Ba2SrLa4O9 in R3
functional: HSE06 hybrid DFT
remark: doubtful: it includes the strain energy of another functional's geometry
energy of mixing from Ba3La4O9 and Sr3La4O9 in the R3 structure: -0.923 meV/atom